Simulation summary

r2SCAN meta-GGA predicts that Na₄CeTb₃S₈ (No. 166) has an average volume per atom of 23.4 Å3/atom.
r2SCAN meta-GGA predicts that La₃Hf₂O₄N₃ (No. 44) has an average volume per atom of 15.1 Å3/atom.
r2SCAN+rVV10 predicts that HgGeS (No. 156) has an average volume per atom of 25.0 Å3/atom.
r2SCAN+rVV10 predicts that BiInS2 (P3m1) has an average volume per atom of 24.7 Å3/atom.
r2SCAN meta-GGA gives Cu4PdS4 (I-42m) an average volume per atom of 16.9 Å3/atom.
r2SCAN meta-GGA predicts that Pd₄Pt₄Sb (No. 139) has an average volume per atom of 15.5 Å3/atom.
r2SCAN meta-GGA predicts that ScMg₂Pt₂ (No. 59) has an average volume per atom of 19.2 Å3/atom.
r2SCAN meta-GGA gives Gd₅Sn₃O (No. 140) an average volume per atom of 26.4 Å3/atom.
r2SCAN meta-GGA gives Mg₄ZnSn (No. 166) an average volume per atom of 24.0 Å3/atom.
r2SCAN meta-GGA predicts that CaY₃Au₄ (No. 166) has an average volume per atom of 23.1 Å3/atom.
r2SCAN meta-GGA predicts that Y₂RuSi₂ (No. 12) has an average volume per atom of 19.8 Å3/atom.
r2SCAN meta-GGA gives Hf₄CP₂N (No. 164) an average volume per atom of 14.9 Å3/atom.
r2SCAN meta-GGA predicts that ZrB (No. 166) has an average volume per atom of 13.9 Å3/atom.
r2SCAN meta-GGA gives Mg₃Pd₁₂Cu (No. 123) an average volume per atom of 14.9 Å3/atom.
r2SCAN meta-GGA gives Ba₄Ag (No. 87) an average volume per atom of 51.9 Å3/atom.
r2SCAN meta-GGA gives CaHf(PO₄)₂ (No. 62) an average volume per atom of 12.6 Å3/atom.